Simulation summary

Crystal	Symmetry	System	Functional	Remark	Result
RuGaSr2O6	No. 225	-	r²SCAN shifted to the HSE06 gap	-	α_dir(589 nm) 0.00 per μm; maximum theoretical PV efficiency for a 0.5-micrometer-thick absorber (direct absorption only) 6.4 %
2H-SnS2	No. 164	-	r²SCAN+rVV10	-	average electron effective mass 0.46 m_e
Fe4NiZnO8	No. 160	-	r²SCAN+U	-	effective density of states in the valence band at room temperature 6.3e+20 cm⁻³; valence-band separation Ev1 − Ev2 within the VBM spin channel 0.00 eV; depth of the opposite-spin valence-band top below the VBM 0.50 eV
Y2C3O9	No. 199	-	DFT (r2SCAN)	-	K/μ 2.22; longitudinal sound velocity 5.93 km/s; transverse sound velocity 3.15 km/s; average speed of sound 3.52 km/s; T_Debye 439 K; κL,min 1.2 W/(m K)
Zn9Co2Sr	No. 141	-	DFT (r2SCAN)	-	D(EF) 0.44 per eV per atom
Y3RuGa3	C2/m	-	DFT (r2SCAN)	metallic, and in good metals electrons carry most of the heat	K/μ 2.33; longitudinal sound velocity 4.53 km/s; transverse sound velocity 2.37 km/s; average speed of sound 2.65 km/s; T_Debye 282 K; κL,min 0.66 W/(m K)
SnMoNb14	No. 123	Mössbauer hyperfine parameters of 119Sn	DFT (r2SCAN)	-	isomeric shift of Sn referred to CaSnO3 or SnO2 1.43 mm/s; quadrupole splitting ΔEQ of Sn 0.02 mm/s; Vzz(Sn) -0.26 ×10²¹ V/m²; electric field gradient asymmetry η at the tin nucleus 0.00
PdNiMg2Ge2	No. 72	-	hybrid DFT (HSE06)	-	calculated VBM–CBM gap 0.00 eV
Al2Pd3Sc	No. 123	-	DFT (r2SCAN)	-	D(EF) 0.42 per eV per atom
Fe4MoV15	No. 123	-	DFT (r2SCAN)	-	volume 12.9 A^3/atom
NiTa2O6	P42/mnm	-	r²SCAN+U	-	mean net atomic charge of Ni from Bader analysis 1.40 e; mean net atomic charge of Ta from Bader analysis 3.06 e; mean net atomic charge of O from Bader analysis -1.25 e
SnLaOSe2	No. 129	-	r²SCAN+rVV10	-	mean Bader atomic volume of lanthanum 19.4 Å3; mean Bader atomic volume of tin 21.3 Å3; mean Bader atomic volume of oxygen 12.8 Å3; mean Bader atomic volume of selenium 32.3 Å3
TlMnGaF6	P312	-	hybrid DFT (HSE06)	-	size of the largest magnetic moment inside any manganese atomic sphere 4.29 Bohr magnetons
WCaSr2O6	No. 12	-	DFT (r2SCAN)	-	ΔEf -3.05 eV per atom
ZnCu3Sc2	No. 194	-	DFT (r2SCAN)	-	bulk resistivity times mean free path along the axis where the product is largest 12.2 ×10⁻¹⁶ Ω m²
In3Cu2PtSc3	No. 189	-	DFT (r2SCAN)	-	N(EF) including spin-orbit coupling 0.51 per eV per atom